DFT results

vdW-DF2 predicts that ordered Mg0.5Zn0.5O(100) surface (Pmma) (10.6-Å-thick slab) has an electron affinity χ of 3.30 eV. TM predicts that YAuAgIn(110) surface (F-43m) (4.9-Å-thick slab) has a work function of 3.88 eV. PBEsol gives Zr2N2O(010) surface (C2/m) (4.3-Å-thick slab) a surface energy of 1.12 J m⁻². r2SCAN predicts that ordered CoSi0.5Ge1.5 (Pn-3m) has a density of states within about 0.4 eV of the Fermi energy of 0.427 states/eV per atom and an energy of mixing ΔE_mix (reference states: CoSi2 and CoGe2, both in space group Fm-3m) of 35.80 meV per atom. HSE06 predicts that a neutral Ni antisite on the Pd site (NiPd) in TiPdNiSn (F-43m) (32 atoms per supercell, pure elements as reference) (remark: doubtful: it includes the strain energy of another functional's geometry) has a defect formation enthalpy ΔHf of 0.44 eV. PBEsol predicts that a (110) film of TiPt (about 8 Å thick) has a work function of 4.37 eV. HSE06 predicts that ordered Mg0.25Cd0.5Zn0.25Se(11-20) surface (P3m1) (10.5-Å-thick slab) has an ionisation energy of 6.42 eV. LDA gives ZrTaAu8 (Cmmm) an enthalpy of formation of -0.17 eV atom⁻¹. PBEsol predicts that Co2Pt (Pnma) has an enthalpy of formation of -0.05 eV atom⁻¹. MACE-MPA-0 (machine-learned potential) gives LaY3Bi2AsTe (C2/m) a volume per atom of 30.6 Å^3/atom. PBEsol gives ordered MgSe0.8Te0.2(100) surface (I-4m2) (4.3-Å-thick slab) an electron affinity χ of 3.34 eV. PBEsol gives a Co-on-Si substitution (CoSi) in gamma-Nb5Si3 (1 out of 12) a substitution energy of 1.59 eV.